First-principles data

| formula | case | method | mean length of the Sc atom's bonds to the host (in the top atomic layer) [Å] | mean length of the Sc atom's bonds to the host (in the second atomic layer) [Å] | mean length of the Sc atom's bonds to the host (in the third atomic layer) [Å] | mean length of the Sc atom's bonds to the host (in the fourth atomic layer) [Å] | mean length of the Sc atom's bonds to the host (in the sixth atomic layer) [Å] |
|---|---|---|---|---|---|---|---|
| clean InN(10-10) | neutral Sc atom on In's site, 1.61 nm² cell | r2SCAN+rVV10 | 2.03 | 2.09 | 2.10 | 2.10 | 2.10 |